DFT results

crystal	case	method	remark	result
bare beta-Ga2O3(010)	reaction Ga* + Hdmae(g) → Ga(dmae)* + H* (on O) (dmae = 2-dimethylaminoethoxide) at a top Ga atom (originally bonded to 3 O), 1.37 nm^2 surface supercell	HSE06-D3(BJ)//r2SCAN+rVV10	not checked against measurements; the surface is metastable, as it has a lower form	ΔE_rxn for the ligand-uptake step -4.16 eV
the reaction Mo((CH3)3CN)2(N(CH3)2)2* → Mo((CH3)3CN)2(CH3NCH2)(N(CH3)2)* + H* on Mo(321) precovered with 1.8 (CH3)3CN per nm²	1.67 nm² cell	optB88-vdW//rev-vdW-DF2	the same calculation in rev-vdW-DF2 missed its lab check on clean surfaces' barriers; it may split as it lands	energy barrier for the surface reaction from the adsorbed initial state 0.80 eV